Computed values

OsSbTa(110) slab (space group F-43m), slab thickness = 8.7 Å | HSEsol | calculated energy band gap: 0.4 eV
Al2O7Si2(010) slab (space group P21/c), slab thickness = 9.3 Å | DFT-HSE06 | calculated energy band gap: 5.9 eV